[r2SCAN] Zr₂TaGe₆ (C222, no. 21): formation enthalpy = -0.42 eV per atom
[PBEsol] Hf₂Zr₆ON (Fm-3m, no. 225): formation enthalpy = -1.01 eV per atom
[SOGGA] Li3PSe4 (Pmn21): formation enthalpy = -0.71 eV per atom
[r²SCAN+D3(BJ)+SOC] Ag₂SiTe₃ (Cmc2₁, no. 36) (remark: doubtful: it includes the strain energy of another functional's geometry): formation enthalpy = -0.05 eV per atom
[r²SCAN+rVV10] ZrTi₂Te₆ (P-31m, no. 162): formation enthalpy = -0.90 eV per atom
[r²SCAN+SOC] TaRh₂Zn (I4/mmm, no. 139): formation enthalpy = -0.65 eV per atom
[PBEsol] Zr₄OsRu₃Fe₄Sn₄ (P-43m, no. 215): formation enthalpy = -0.39 eV per atom
[r2SCAN] PtCo₃Ge₄ (Pm, no. 6): formation enthalpy = -0.20 eV per atom